Calculated properties

PBEsol run on Bi2GaSbTe6, sheet finished: electron affinity = 4.81 eV
PBEsol run on Zr3Cl4F2, two-dimensional crystal, uniaxial strain εyy = -0.75%, y in-plane and ⊥ shortest lattice vector finished: electron affinity = 2.95 eV
PBE+D3(BJ) run on GaSe, sheet finished: electron affinity = 3.80 eV
r2SCAN+D3(BJ) run on Mg2SnSe6Te, two-dimensional crystal finished: electron affinity = 4.66 eV
HSE06 run on TiSnS4, two-dimensional crystal, under an in-plane biaxial strain of +1% finished: electron affinity = 6.20 eV
PBE run on WTiMoS6, sheet, +1% uniaxial strain in its plane, at right angles to a shortest lattice vector, other dimensions held finished: electron affinity = 5.83 eV
r2SCAN+rVV10 run on HfSSe, two-dimensional crystal, under an in-plane biaxial strain of -1% finished: electron affinity = 5.05 eV
r²SCAN run on InGaSe2, two-dimensional crystal, under an in-plane biaxial strain of +2.25% (remark: doubtful) finished: electron affinity = 4.63 eV
AM05 run on TiSn3S7Se, two-dimensional crystal finished: electron affinity = 5.90 eV
PW91 run on Sn4S5Se3, two-dimensional crystal, uniaxial strain εyy = -1%, y in-plane and ⊥ shortest lattice vector (remark: doubtful) finished: electron affinity = 5.12 eV
PBEsol+D3(BJ) run on Al2TeSe, two-dimensional crystal finished: electron affinity = 3.78 eV
PBE+D3(BJ) run on SnSe2, two-dimensional crystal, lattice fixed to that of SnS2 finished: electron affinity = 4.94 eV
PBE run on AlGa2Sb3Se9, sheet (remark: doubtful) finished: electron affinity = 5.01 eV
r²SCAN run on BiSbSe3, two-dimensional crystal, under an in-plane biaxial strain of +2% (remark: doubtful) finished: electron affinity = 5.25 eV
r²SCAN run on YCl3, two-dimensional crystal finished: electron affinity = 3.17 eV
PBEsol run on SnGeSb4Te8, two-dimensional crystal, under an in-plane biaxial strain of +1% finished: electron affinity = 4.36 eV
HSE06@PBE run on GaS, two-dimensional crystal finished: electron affinity = 3.49 eV
PW91 run on BiInSTe2, two-dimensional crystal (remark: doubtful) finished: electron affinity = 4.52 eV
PBE+SOC run on GeTe, two-dimensional crystal, under an in-plane biaxial strain of +0.5% finished: electron affinity = 3.37 eV
LAK run on Hf3TiSSe7, two-dimensional crystal, under an in-plane biaxial strain of +1% finished: electron affinity = 5.26 eV
PBE run on SnPtS3Se, two-dimensional crystal, +6% uniaxial strain along the shortest lattice vector, other dimensions fixed (remark: doubtful) finished: electron affinity = 5.07 eV
HSE06 run on MoS2, two-dimensional crystal finished: electron affinity = 4.00 eV
r2SCAN+rVV10 run on Fe2SbPSe6, sheet (remark: doubtful) finished: electron affinity = 4.01 eV
PBE0@PBE run on InGa5Te6, two-dimensional crystal finished: electron affinity = 2.98 eV